crystal & symmetry & method & result \\
\hline
monoclinic Na2Li2IrO4 & C2/m & r2SCAN & average iridium spin moment with its induced spin polarisation included 1 Bohr magnetons \\
tetragonal V4Rh5Pt4 & I4/m & r2SCAN & average vanadium spin moment with its induced spin polarisation included 0.63 Bohr magnetons \\
orthorhombic NaZnCo2F8 & Cmmm & r2SCAN+U & average cobalt spin moment with its induced spin polarisation included 3.5 Bohr magnetons \\
C12H8Cl2FeN4 & P21/c & r2SCAN+rVV10 & average iron spin moment with its induced spin polarisation included 4 Bohr magnetons \\
monoclinic Ag2MgCoF6 & P21/c & r2SCAN+U & average cobalt spin moment with its induced spin polarisation included 3 Bohr magnetons \\
tetragonal RaLaCuO2(BO3) & P4bm & r2SCAN+U & average copper spin moment with its induced spin polarisation included 0.70 Bohr magnetons \\
monoclinic CaOsBr6 & C2/m & r2SCAN+rVV10 & average osmium spin moment with its induced spin polarisation included 2 Bohr magnetons \\
monoclinic AgHfTeO6 & C2/c & r2SCAN & average silver spin moment with its induced spin polarisation included 1 Bohr magnetons \\
triclinic Mn(SO4)2·2H2O & P-1 & r2SCAN+U+rVV10 & average manganese spin moment with its induced spin polarisation included 3 Bohr magnetons \\
orthorhombic NiPd(NH3)4(C2O4)2·4H2O & I222 & r2SCAN+U+rVV10 & average nickel spin moment with its induced spin polarisation included 2 Bohr magnetons \\
monoclinic CdCoGe2O6 & C2/c & r2SCAN+U & average cobalt spin moment with its induced spin polarisation included 3 Bohr magnetons \\
monoclinic Na2CuMnO4 & P2/m & r2SCAN & average manganese spin moment with its induced spin polarisation included 3.95 Bohr magnetons \\